DFT results

Crystal  Case  Functional  Remark  Binding energy relative to the solute's most stable bulk Cu site, negative when bound [eV]
interstitial C impurity at an asymmetric Σ27 grain boundary in fcc Cu, (1 4̄ 1)/(1̄1 4̄ 5), misorientation 35.4°  site ranked 3 of 65 from the most stable by a learned potential, 1.23 solute atoms per nm²  RPBE  not checked against measurements  -0.55